We ran B3LYP-D4/C-PCM on the intermediate in the aqueous cleavage of the Si-O bond of Si(OSiH3)F2-OSiH3 (a cluster model of SiO2) by OH⁻ (4 further explicit waters, etchant at 1 mol/L, associative path; at this point: adduct) and found that its silicon–oxygen separation along the bond to the leaving group is 1.684 Å.